We ran r2SCAN on CuPtOs3 (space group P-3m1, no. 164) and found that its ΔE_f is -0.03 eV/atom. We ran r2SCAN on Cs8RbAuO (space group Cmcm) and found that its ΔE_f is -0.35 eV/atom. We ran r2SCAN+rVV10 on CaIr3PtSn3Sb9 (space group R3) and found that its ΔE_f is -0.48 eV/atom. When ZrRbCsTe3 (space group P2_1/c, no. 14) is calculated with r2SCAN, the ΔE_f is -1.26 eV/atom. We ran r2SCAN on NaSbSe2 (space group Fd-3m, no. 227) and found that its ΔE_f is -0.72 eV/atom. We ran HSE06 on beryllium tungstate (space group F-43m, no. 216) and found that its ΔE_f is -2.38 eV/atom. When NiZn2Mg6O9 (space group P-3m1, no. 164) is calculated with r2SCAN, the ΔE_f is -2.45 eV/atom. We ran HSE06 on TiAl2CaN4 (space group R-3m, no. 166) and found that its ΔE_f is -1.31 eV/atom.